zinc-blende aluminum monophosphide / HSE06 / theoretical bandgap energy 2.3 eV; vs experiment: band gap = 2.42 eV (298 K)
InAlTe₂ (space group I4/mcm) / HSE06 / cell volume per atom 31 Å³ per atom